DFT results

MACE-MPA-0 (machine-learned potential) predicts that LiCsTe (P-6m2, No. 187) has a second-order elastic constant C44 of 10.40 GPa, a Poisson's ratio from the Hill-averaged bulk and shear moduli of 0.206, a polycrystalline longitudinal sound velocity of 2.942 km/s, a transverse wave speed cT in a polycrystalline solid of 1.791 km/s and a Debye temperature from elastic wave velocities of 174.7 K. DFT-PBEsol predicts that FeNaO6Br (P312, No. 149) has a second-order elastic constant C44 of 16.65 GPa, a maximum local spin moment of 1.690 μB, a Poisson's ratio from the Hill-averaged bulk and shear moduli of 0.418, a polycrystalline longitudinal sound velocity of 4.466 km/s, a transverse wave speed cT in a polycrystalline solid of 1.673 km/s and a Debye temperature from elastic wave velocities of 248.3 K.